First-principles data

When rhombohedral GdYCu<sub>2</sub>O<sub>4</sub> in R-3m, no. 166 is calculated with r2SCAN meta-GGA, the theoretical density is 5.80 g/cm³, the ΔE vs. competing phases is 24 meV/atom and the cohesive energy (E<sub>coh</sub>) is 5.95 eV/atom.
We ran r2SCAN meta-GGA on monoclinic Ca<sub>2</sub>AuBi in P2<sub>1</sub>/m, no. 11 and found that its theoretical density is 7.07 g/cm³, its ΔE vs. competing phases is 4 meV/atom and its cohesive energy (E<sub>coh</sub>) is 3.44 eV/atom.
We ran r2SCAN meta-GGA on trigonal HgPb<sub>2</sub> in P-3m1, no. 164 and found that its theoretical density is 11.65 g/cm³, its cohesive energy (E<sub>coh</sub>) is 2.01 eV/atom and its DOS at E<sub>F</sub> is 0.452 per eV per atom. As measured, HgPb2 (leadamalgam, I4/mmm) has a density of 11.98 g/cm³ (from X-ray cell).
We ran r2SCAN+U on orthorhombic Ni<sub>3</sub>O<sub>4</sub> in Cmmm, no. 65 and found that its theoretical density is 5.75 g/cm³.
We ran r2SCAN meta-GGA on cubic AgSbO<sub>3</sub> in Pn-3, no. 201 and found that its theoretical density is 6.63 g/cm³, its ΔE vs. competing phases is 47 meV/atom and its cohesive energy (E<sub>coh</sub>) is 3.89 eV/atom.
When tetragonal TiAuIn in P-4m2, no. 115 is calculated with r2SCAN meta-GGA, the theoretical density is 9.60 g/cm³ and the cohesive energy (E<sub>coh</sub>) is 3.84 eV/atom.
When GaP3N6 in Fdd2 is calculated with r2SCAN meta-GGA, the theoretical density is 3.77 g/cm³, the ΔE vs. competing phases is -3 meV/atom and the cohesive energy (E<sub>coh</sub>) is 4.65 eV/atom.
We ran r2SCAN+U+rVV10 on hexagonal Zr<sub>2</sub>TiCl<sub>6</sub> in P6<sub>3</sub>/m, no. 176 and found that its theoretical density is 3.86 g/cm³ and its ΔE vs. competing phases is 73 meV/atom.
When ZrPtCd2 in F-43m is calculated with HSE06 hybrid DFT, the theoretical density is 11.27 g/cm³.
When rhombohedral Li<sub>3</sub>Ti<sub>8</sub>Co<sub>3</sub>Ni<sub>6</sub>Sn<sub>8</sub> in R3m, no. 160 is calculated with r2SCAN+rVV10, the theoretical density is 7.33 g/cm³, the ΔE vs. competing phases is 52 meV/atom and the cohesive energy (E<sub>coh</sub>) is 4.64 eV/atom.
When trigonal MgIn<sub>4</sub>P<sub>4</sub>Te in P3m1, no. 156 is calculated with r2SCAN+rVV10, the theoretical density is 4.74 g/cm³ and the cohesive energy (E<sub>coh</sub>) is 3.33 eV/atom.
When tetragonal Mn<sub>3</sub>Co<sub>2</sub> in I4/mmm, no. 139 is calculated with r2SCAN meta-GGA, the theoretical density is 7.75 g/cm³, the ΔE vs. competing phases is 41 meV/atom, the cohesive energy (E<sub>coh</sub>) is 3.99 eV/atom and the DOS at E<sub>F</sub> is 0.80 per eV per atom.
We ran r2SCAN meta-GGA on hexagonal KCr<sub>3</sub>Te<sub>3</sub> in P6<sub>3</sub>/m, no. 176 and found that its theoretical density is 4.99 g/cm³ and its cohesive energy (E<sub>coh</sub>) is 3.15 eV/atom.
When tetragonal CdZnSb<sub>3</sub>As in P4<sub>1</sub>, no. 76 is calculated with r2SCAN meta-GGA, the theoretical density is 5.47 g/cm³, the ΔE vs. competing phases is 37 meV/atom and the cohesive energy (E<sub>coh</sub>) is 2.25 eV/atom.
When rhombohedral YAgGeTe<sub>3</sub> in R3m, no. 160 is calculated with r2SCAN meta-GGA, the theoretical density is 5.85 g/cm³, the ΔE vs. competing phases is 52 meV/atom and the cohesive energy (E<sub>coh</sub>) is 3.65 eV/atom.
We ran r2SCAN meta-GGA on orthorhombic Na<sub>2</sub>AlTaO<sub>5</sub> in Pnma, no. 62 and found that its theoretical density is 5.15 g/cm³ and its cohesive energy (E<sub>coh</sub>) is 5.94 eV/atom.